First-principles data

Calculations on gaseous MnH(CO)3 (name: tricarbonylhydridomanganese) with CCSD(T)//ωB97X-D3(BJ) (remark: not checked against measurements; a large triples correction; a ground state's spin is unsure; spin-contaminated) yield an AIE of 6.83 eV.
Calculations on the (Si(Ga)–Al(Ga)) defect complex in InGaZnO4 (P2/m) (Ga and Zn ordered in rows, charge +1, atom: O with 1 Si at 1.63 Å and 2 Zn at 2.02 to 2.03 Å, 1.6 Å from the defect) with r2SCAN ΔSCF (remark: such values missed their lab check) yield an O 1s XPS chemical shift vs. the equivalent site in the defect-free crystal of 0.90 eV, an O 1s core-level binding energy shift relative to the average over O sites in the perfect crystal of 0.98 eV, an O 1s BE shift due to initial-state effects, relative to the same lattice site in the pristine bulk of 0.45 eV and a final-state term of the O 1s CLS (referenced to the equivalent site in the defect-free bulk) of 0.45 eV.
Calculations on a Si dangling bond (backed by three Si, a model of the Pb1 centre) with added H near the interface of SiO2/Si(001) (model 3) (1.1 Å from interface 1 on the Si side) with HSE06 (remark: one site in one model; a lower structure may be missing; this method missed its lab check) yield a binding energy referenced to interstitial hydrogen 8.3 Å inside the silicon (positive when bound, Fermi level at the silicon valence band edge) of 1.81 eV, an energy gained on trapping H from an interstitial site 8.3 Å deep in the Si with EF at Si midgap of 2.49 eV and a hydrogen binding energy relative to its interstitial position 8.3 Å into the silicon (Fermi energy at the conduction-band minimum of Si, positive if favourable) of 2.27 eV.
With rev-vdW-DF2//r2SCAN+rVV10, we obtain for the reaction [C3H8N]* + Hf(NMe2)4 → NMe2* + [C3H8N]Hf(NMe2)3* (Hf(NMe2)4 = tetrakis(dimethylamido)hafnium) at a full inhibitor layer of trimethylamine (bound by NMe3 → C3H8N* + ½ H2; 3.4 per nm²) on bare W(110) (1.48 nm² cell) (remark: not checked against measurements; a structure isn't fully relaxed; from a constrained structure, not a true saddle) a saddle-point energy relative to the isolated reactants of 2.08 eV and a transition-state energy relative to the adsorbed state of 2.69 eV.
With r2SCAN+rVV10, we obtain for aluminum-doped Ga0.75Sc0.25N, hexagonal BN-like polymorph with planarity enforced, 8.33% cation-site doping (fully relaxed Ga32Sc12Al4N48 supercell, one special quasi-random structure) an effective coordination number around N of 4.1 and a mean bond distance of N to its bonded neighbours of 2.014 Å.
With transition-state theory on r2SCAN+rVV10, we obtain for the reaction Si-H* + aniline → Si-NHPh* + H2 on Si(100)-(2×1), with one H on each dimer atom (1.18 nm² cell, gas at 10 Pa) (remark: this method missed its lab check on sticking probabilities; a lower path may exist; with estimated vibrations) a log10 of the site-normalised net rate (s⁻¹) at 150 °C, parallel reactions not considered of -17.5, a log10 of the site-normalised net rate (s⁻¹) at 250 °C, parallel reactions not considered of -14.3, a log10 of the site-normalised net rate (s⁻¹) at 350 °C, parallel reactions not considered of -12.1 and a log10 of the site-normalised net rate (s⁻¹) at 450 °C, parallel reactions not considered of -10.5.
With DD-PBE0 on r2SCAN geometries, we obtain for an extra Tl atom in organosilicate glass (SiCOH) with two methyl groups to three Si (charge +2, Fermi level at mid-gap, mean over cells' lowest sites) (remark: not checked against measurements; the glass is a bond-switching model; charge or spin leaves the guest in some cells) an incorporation energy relative to an isolated Tl atom of 1.74 eV.
Calculations on Ia-3 In2O3 containing 1.9×10²¹ Si atoms/cm³ in place of 6.25% of the In atoms (neutral impurity under periodic boundary conditions, site surrounded by 6 O, site-symmetry group -3, cell held at the undoped r2SCAN lattice, without spin-orbit coupling) with r2SCAN (remark: not checked against measurements; another form is close in energy, and other methods may prefer it) yield a calculated average in-gap impurity band energy relative to the VBM of 0.07 eV, a calculated in-gap impurity band minimum (energy above the VBM) of 0.00 eV, a calculated top of the impurity band in the band gap, measured from the valence band maximum of 0.14 eV, an occupancy of the in-gap impurity band of 100 %, a percentage silicon character of the dopant-induced band in the gap of 0.0 % and a fraction of the in-gap impurity band localized on the nearest neighbors of Si of 60 %.
With HSE06, we obtain for defect complex V_O + 2 H near the heterointerface of an amorphous Al2O3 film on amorphous InGa3Zn2O8 (0.4 Å from interface 2 on the amorphous Al2O3 side) (remark: one site in one model; includes a wider rearrangement of the stack; a lower structure may be missing; not checked against measurements) a total binding energy with respect to 2 isolated H atoms (positive = stable), with the charge state held at +2 of 4.70 eV and an Eb relative to 2 free H atoms (positive if bound), EF at the CBM of a-InGa3Zn2O8 of 4.70 eV.
Calculations on wurtzite-type GaN with calcium substituted on 4.17% and zirconium on 4.17% of the cation sites (cell and ions relaxed to zero stress, one Ga44Ca2Zr2N48 SQS cell, single ferroelectric domain) with PBEsol (remark: the same calculation in r2SCAN+rVV10 missed its lab check) yield a d33 of 4.4 pm/V, a d31 of -2.0 pm/V, a d15 of -3.7 pm/V and a film piezoelectric modulus d33,f under substrate clamping, along c of 3.06 pm/V.
Calculations on the reaction OH* + Hacac → acac* + H2O (Hacac = acetylacetone (enol)) on amorphous SiO2 with 4.1 OH per nm² (1.45 nm² cell, gas at 10 Pa) with transition-state theory on ωB97M-V//r2SCAN+rVV10 (remark: r2SCAN+rVV10 missed its lab check on sticking probabilities; a higher saddle may lie on the way; one patch of a glass that a learned potential made; the slab has a lower form) yield a log10 of the site-normalised net rate (s⁻¹) at 150 °C, parallel reactions not considered of -6.1, a log10 of the site-normalised net rate (s⁻¹) at 250 °C, parallel reactions not considered of -5.4, a log10 of the site-normalised net rate (s⁻¹) at 350 °C, parallel reactions not considered of -4.8 and a log10 of the site-normalised net rate (s⁻¹) at 450 °C, parallel reactions not considered of -4.4.
Calculations on the reaction OH* + EtSH → SEt* + H2O (surface group's replacement) on hydroxylated bixbyite In2O3(111) with 3.4×10¹⁴ cm⁻² bridging OH groups (1.78 nm² slab cell) with rev-vdW-DF2//r2SCAN+rVV10 (remark: not checked against measurements) yield an adsorption energy before reaction (negative if bound) of -0.72 eV, an energy of reaction between isolated reactants and isolated products of -0.65 eV, a reaction energy from separated reactants to adsorbed products, before desorption of -1.38 eV and an energy cost of desorbing the gaseous product from the surface of 0.74 eV.